Computed values

| crystal | symmetry | case | method | remark | result |
|---|---|---|---|---|---|
| Mg$_{4}$P$_{6}$N$_{12}$Te | No. 160 | - | r²SCAN | - | calculated E$_{gap}$ 4.92 eV |
| HgBS | P-3m1 | - | r²SCAN+rVV10 | - | current spin polarization (I$_{maj}$ − I$_{min}$)/(I$_{maj}$ + I$_{min}$) 0.00 %; rms Fermi velocity 5.04 10⁵ m/s; min. plasma freq. over all directions 0.33 eV; resistivity × mean free path (ρλ) 148.8 10⁻¹⁶ Ω m²; ρλ figure of merit along the optimum axis 103.1 10⁻¹⁶ Ω m²; ħω_p,a 1.83 eV |
| Zn$_{2}$SiO$_{4}$ | No. 31 | - | r²SCAN | - | bulk modulus K 100 GPa |
| Ta$_{6}$CoSb | No. 200 | - | r²SCAN | - | bulk modulus K 201 GPa |
| Pr$_{2}$Si$_{2}$O$_{7}$ | No. 14 | - | r²SCAN | - | bulk modulus K 92 GPa |
| Sc$_{2}$TiS$_{5}$ | No. 5 | - | r²SCAN | - | net spin moment 0.00 μB per atom |
| HfTaWB$_{2}$ | No. 136 | - | r²SCAN | - | ρ$_{calc}$ 14.81 g/cm^3; formation energy ΔE$_{cp}$ relative to the most competing phases 29 meV per atom; cohesion energy 7.63 eV atom⁻¹; Fermi-level density of states 0.22 per eV per atom |
| HgAl2Se2 | R-3m | - | HSE | - | calculated E$_{g}$^dir 1.15 eV |
| GePS | No. 62 | temperature: 300 | Boltzmann equation in the hybrid HSE06 | - | mean phonon thermal conductivity at room temperature from Boltzmann transport with the HSE06 hybrid functional 11.22 W m⁻¹ K⁻¹; HSE06 lattice thermal conductivity along the least conductive direction at room temperature 2.84 W m⁻¹ K⁻¹; ratio of the largest to the smallest principal lattice thermal conductivity at room temperature calculated with the HSE06 hybrid functional 8.6; mean relative phonon linewidth at room temperature (HSE06) 0.6 %; HSE06 BTE fraction of phonon thermal conductivity arising from intermode tunneling at room temperature 1.17 % |
| Mg3W3Si4O10S6F2 | Cm | - | r²SCAN | - | electronic contribution to the dielectric constant from r2SCAN 5.31 |
| InGaTeO$_{6}$ | No. 149 | - | HSE | - | calculated E$_{g}$^dir 3.61 eV; ρ$_{calc}$ 6.61 g/cm^3; formation energy ΔE$_{cp}$ relative to the most competing phases 15 meV per atom |
| Ca$_{3}$La$_{7}$Ce$_{3}$N$_{13}$ | No. 8 | - | r²SCAN | - | bulk modulus K 123 GPa |
| Sc$_{2}$Si$_{4}$O$_{11}$ | No. 15 | - | r²SCAN | - | bulk modulus K 118 GPa |
| CNOF$_{5}$ | No. 1 | - | r²SCAN+rVV10 | - | E$_{form}$ -1.45 eV atom⁻¹ |
| Er$_{15}$Ga$_{2}$Si$_{14}$ | No. 71 | - | r²SCAN+rVV10 | 4f moments left out | net spin moment 0.00 μB per atom |
| SiS2F12 | R-3 | - | BSE on r²SCAN | - | X-ray linear dichroism (XLD) at the sulfur K edge 2.20 Mb; E$_{CBM}$ − E$_{peak}$ for the first S K-edge XANES peak (BSE) 7.5 eV |
| Ba3CeSe7 | Imm2 | - | Boltzmann equation in r²SCAN+rVV10 | - | relative coherence contribution to the lattice thermal conductivity at room temperature (BTE, r2SCAN) 9.55 %; lattice thermal conductivity anisotropy ratio κ$_{max}$/κ$_{min}$ at room temperature (BTE, r2SCAN) 1.46; 300 K lattice thermal conductivity (LTC) in the lowest-κ direction from r2SCAN Boltzmann transport calculations 1.13 W m⁻¹ K⁻¹; r2SCAN BTE mode-averaged phonon linewidth normalized by frequency at room temperature 1.91 %; mean κ$_{lat}$ at room temperature obtained by solving the phonon Boltzmann equation with r2SCAN force constants 1.36 W m⁻¹ K⁻¹ |
| BeB$_{4}$ | No. 229 | - | r²SCAN | - | cell volume per atom 7.0 Å³/atom |
| In$_{3}$SnO$_{6}$ | No. 5 | ISPIN = 1 | r²SCAN+rVV10 | - | cell volume per atom 13.3 Å³/atom |
| CaScO$_{2}$ | No. 227 | (100) facet | r²SCAN | - | vacuum work function 3.09 eV |
| Ca$_{2}$Co$_{11}$O$_{22}$ | No. 2 | - | r²SCAN+U | - | E$_{form}$ -1.28 eV atom⁻¹ |
| NaSi$_{2}$ | No. 164 | - | r²SCAN | - | G 25 GPa; Young modulus 63 GPa |
| Cs$_{2}$TiO$_{3}$ | No. 64 | temperature: 300 | r²SCAN | - | κ$_{L}$ along the highest-κ direction at room temperature (r2SCAN, BTE) 1.62 W m⁻¹ K⁻¹; average LTC at room temperature excluding isotope scattering, from r2SCAN Boltzmann transport calculations 0.98 W m⁻¹ K⁻¹; 4-phonon to total scattering rate ratio for heat-carrying modes (phonon BTE, r2SCAN, 300 K) 21.1 %; κ-weighted median phonon MFP (r2SCAN, BTE, 300 K) 3.3 nm; a-axis lattice thermal conductivity at room temperature (r2SCAN, phonon BTE) 1.62 W m⁻¹ K⁻¹; r2SCAN lattice thermal conductivity κ$_{L}$ in the b direction at room temperature from the phonon Boltzmann equation 0.61 W m⁻¹ K⁻¹ |
| LaTiSbO$_{6}$ | No. 149 | - | r²SCAN+U | - | cell volume per atom 13.7 Å³/atom |
| C$_{2}$F$_{6}$ | No. 148 | - | HSE | - | calculated E$_{gap}$ 11.17 eV |
| LaAcO2Te | I4mm | - | r²SCAN+rVV10 | - | net spin moment 0.00 μB per atom |
| Ca2NiCuH6 | Fm-3m | - | r²SCAN | - | ρ$_{calc}$ 3.88 g/cm^3; formation energy ΔE$_{cp}$ relative to the most competing phases 48 meV per atom; Fermi-level density of states 0.13 per eV per atom |
| Zr$_{5}$Zn$_{2}$ | No. 139 | - | phonons alone in r²SCAN, at 300 K | - | mean free path of conduction electrons at room temperature with the r2SCAN meta-GGA 2.1 nm |
| KNa$_{8}$V$_{3}$O$_{3}$S$_{9}$ | No. 9 | - | Boltzmann equation in r²SCAN | - | relative coherence contribution to the lattice thermal conductivity at room temperature (BTE, r2SCAN) 48.24 %; r2SCAN BTE mode-averaged phonon linewidth normalized by frequency at room temperature 6.99 % |
| PbHf$_{3}$O$_{8}$ | No. 3 | - | HSE | - | calculated E$_{g}$^dir 4.13 eV; ρ$_{calc}$ 9.59 g/cm^3; formation energy ΔE$_{cp}$ relative to the most competing phases 34 meV per atom |
| FeZr$_{2}$(PO$_{4}$)$_{3}$ | No. 167 | - | r²SCAN+U | the magnetic order is undecided | net spin moment 0.17 μB per atom |
| CuTcO$_{4}$ | No. 152 | - | r²SCANh | - | cell volume per atom 16.5 Å³/atom |